Calculated properties

Cu3Al2Te6 (R3) by DFT-r2SCAN → formation energy -0.27 eV/atom
Y6N5F (No. 12) by r2SCAN+SOC → calculated band gap 0.00 eV
Bi2Te3 (bismuth(III) telluride), neutral bismuth vacancy (V_Bi) (5-fold site) in a sheet, 30-atom cell by HSE12 → electron affinity 3.91 eV
BaMgAu2Zn2 (No. 164), (10-10) surface, 7.8 Å film by HISS (remark: doubtful: it includes the strain energy of another functional's geometry) → surface energy 0.76 J/m2